- CH2CO adsorbed on Mo(110): r2SCAN+rVV10//rev-vdW-DF2 (remark: the same calculation in rev-vdW-DF2 missed its lab check on binding energies) harmonic free energy of adsorption at 10 Pa (200 °C) -1.72 eV, harmonic free energy of adsorption at 10 Pa (300 °C) -1.44 eV, harmonic free energy of adsorption at 10 Pa (400 °C) -1.17 eV